Simulation summary

Crystal  Space group  System  Functional  Remark  Mean Fermi velocity [10⁵ m/s]
cubic ordered Ta0.5Nb0.5Mo  Fm-3m  -  HSE  -  7.912
tetragonal Ga2ZrSi  P4/mmm  -  DFT-LDA  doubtful  5.474
SrPb2Bi  P4/mmm  +0.8% biaxial strain in the (110) plane  LDA (VWN)  -  6.295
tetragonal AlAu3  P4/mmm  -  vdW-DF-cx  doubtful  10.57
tetragonal YAl2  I4/mmm  -  optB88-vdW  doubtful  4.945
orthorhombic NiRuW2  Pmm2  -  r2SCAN-L  -  3.427
orthorhombic ZnZrSb2  Amm2  at the lattice parameters of ZrAlSb2  GGA-PBEsol  doubtful  4.972
alpha-Ta2C  P-3m1  -  DFT-LDA  doubtful  3.971
hcp tin  P6_3/mmc  -  AM05  doubtful  13.08
cubic TiW3  Fm-3m  -  HSE  -  6.736
Ni2AuGa  P4/mmm  -  GGA-PBEsol  -  2.111
orthorhombic AuPtRhTi  Pmmm  at the lattice parameters of ZrRhPtAu  GGA-PBEsol  -  2.359